DFT results

Ag2HgSnTeSe3 (Cm, monoclinic), (11-1) surface by DFT (r2SCAN) => surface formation energy 0.2 J m-2
Th4Ge3N2 (C2/m, monoclinic) by r²SCAN+rVV10 => density 9.13 g/cm³, energy above the convex hull of competing phases 42 meV per atom, crystal binding energy relative to isolated atoms 6.50 eV per atom, electronic density of states at the Fermi level N(EF) 0.13 per eV per atom
RuZn6 (Fm-3m), (110) surface by DFT (r2SCAN) => surface formation energy 1.4 J m-2
Mg6Al7 (R-3m), face: (0 0 1), rich: Al by DFT (r2SCAN) => E_surf of the energetically preferred (001) termination in the Al-rich limit 0.60 J m-2, Φ of the (001) surface (lowest-energy termination, Al-rich limit) 3.75 eV
Cu5Al6 (Immm, orthorhombic), (112) surface by DFT (r2SCAN) => surface formation energy 1.1 J m-2
Sr24Nb15O60(PO4) (R3m) by DFT (r2SCAN) => magnetization M 0.0 Bohr magnetons per atom
half-Heusler zirconium nickel tin by r²SCAN, harmonic => lowest zone-center optical phonon frequency from r2SCAN (imaginary modes shown as negative) 197 cm-1, highest optical phonon frequency at the Gamma point calculated with r2SCAN without LO/TO splitting 226 cm-1, minimum r2SCAN phonon frequency at cell-doubling zone-boundary points (negative if imaginary) 98 cm-1, r2SCAN most negative phonon frequency (0 if no imaginary modes) 0 cm-1, highest r2SCAN phonon frequency 256 cm-1, r2SCAN phonon frequency averaged over all modes 175 cm-1
Tl24SrHg7Br40 (I-4m2, tetragonal) by HSEsol => formation energy -0.8 eV per atom
Ag18FeN6Se5O18 (P3, trigonal), (10-11) surface by DFT (r2SCAN) (remark: may be polar) => surface formation energy 0.6 J m-2
HfTa2C2 (Immm, orthorhombic), (103) surface by DFT (PBEsol) => electron work function 3.9 eV
Co2Si-type distrontium germanide, (001) surface by RPBE => energy of adsorption of OH (GGA-RPBE) -1.48 eV
ScZr2Si2 (P4/mbm, tetragonal) by DFT (r2SCAN) => bulk elastic modulus 125 GPa
La5C2Br9 (P-1) by DFT (r2SCAN) => density 5.20 g/cm³, energy above the convex hull of competing phases -25 meV per atom, crystal binding energy relative to isolated atoms 4.86 eV per atom
Rb2Sn3Br8 (C2/m, monoclinic) by r²SCAN+rVV10 => average volume per atom 38 Å³/atom
LaPr7Nb8O32 (C2, monoclinic) by DFT (r2SCAN) => average volume per atom 14 Å³/atom
D03 triiron aluminide by DFT (r2SCAN) => calculated band gap 0.0 eV; vs experimental value: band gap 0 eV (metallic, no gap)
Cu2InBS4 (I-4, tetragonal) by hybrid DFT (HSE06) => calculated smallest direct gap 2.48 eV
tetragonal TlInSe2 (I4/mcm) by an optimally tuned hybrid (PBE-based) => tuned fraction of short-range exact exchange 26.2 %, Wannier spread Ω of the orbital used for tuning 3.31 Å²
AgVI3 (C2/m, monoclinic) by r²SCAN+U+rVV10 => layer exfoliation energy 13.0 meV/Å^2
Y7Pd2Te2 (Imm2, orthorhombic) by r²SCAN+rVV10 => formation energy -0.9 eV per atom
NdNiSi2 (Cmcm, orthorhombic) by DFT (r2SCAN) => average energy of a set of vacancies 1.88 eV
AlSb (aluminum antimonide) by HISS => calculated bandgap energy Eg from HISS 1.98 eV, calculated HISS minimum direct gap minus fundamental gap 0.67 eV; vs experimental value: band gap 1.63 eV (300 K)
Nb3VSe6 (P6322) by DFT (r2SCAN) => formation energy -1.1 eV per atom
Cd3In2Te6 (C2, monoclinic), neutral Te vacancy (VTe), Te-rich conditions by r²SCAN+rVV10 => energy of formation 2.0 eV